We ran PBE+U on orthorhombic EuAuCd (space group No. 62) and found that its magnetization M is 2.40 Bohr magnetons per atom.

When tetragonal Ba₂FeNbO₆ (BFN) (space group No. 123) is calculated with DFT-r2SCAN (remark: not the ground state), the atomic volume is 13.5 Å³ per atom.

When tetragonal BiVSi₂S₂ (space group No. 99) is calculated with DFT-PBE, the DOS within ~0.2 eV of E_F is 0.501 states/eV per atom, the degree of spin polarisation around E_F is 51.19 % and the largest local magnetic moment (spin contribution) is 1.016 Bohr magnetons.

We ran GFN1-xTB (tight binding) on orthorhombic SnPbSi₂Ge₄ (space group No. 42) and found that its atomic volume is 26.6 Å³ per atom.